First-principles data

Calculations on Ti on Hf's site next to a vacancy of O in monoclinic HfO2 [P21/c] (charge -1, spin 1/2, on the O site with 3 Hf at a mean 2.08 Å, about C1 symmetry, nucleus: O with 2 Hf at 2.02 to 2.03 Å and 1 Ti at 2.06 Å, 2.06 Å from the atom with the most spin) with DFT-HSE06 yield an a$_{iso}$(¹⁷O) of 5.13 MHz, an electron–nuclear dipolar coupling constant T for ¹⁷O (A∥ = A$_{iso}$ + 2T) of -1.73 MHz, an electric quadrupole interaction constant eQV_zz/h of O-17 of 0.78 MHz, a quadrupolar asymmetry parameter η$_{Q}$ of 0.43, a Voronoi atomic spin population ρ of 0.007 electrons and a PAW-sphere s spin population of the atom of -0.001 electrons.

With DD-PBE0 on HSE06 geometries, we obtain for a pair made of a F atom occupying an O lattice site and a F atom occupying an O lattice site in α-quartz SiO$_{2}$ [P3$_{2}$21] (charge -1, spin 1/2, about C1 symmetry, nucleus: O with 2 Si at 1.60 to 1.61 Å, 3.31 Å from the atom with the most spin) (remark: this charge is never the stable one) an a$_{iso}$(¹⁷O) of -24.4 MHz, an electron–nuclear dipolar coupling constant T for ¹⁷O (A∥ = A$_{iso}$ + 2T) of -2.12 MHz, an electric quadrupole interaction constant eQV_zz/h of O-17 of -5.83 MHz and a Voronoi atomic spin population ρ of 0.041 electrons.

With PBEsol on HSE06 geometries, we obtain for an Al-site vacancy in theta-Al$_{2}$O$_{3}$ (charge 0, spin 3/2, on the Al site with 4 O at a mean 1.77 Å, about C2 symmetry, nucleus: O with 3 Al at 1.75 to 1.85 Å, 2.7 Å from the atom with the most spin, mean of 2 alike) (remark: the ground state is unsure) an a$_{iso}$(¹⁷O) of -1.44 MHz, an electron–nuclear dipolar coupling constant T for ¹⁷O (A∥ = A$_{iso}$ + 2T) of -2.09 MHz, an electric quadrupole interaction constant eQV_zz/h of O-17 of 3.20 MHz and a Voronoi atomic spin population ρ of 0.039 electrons.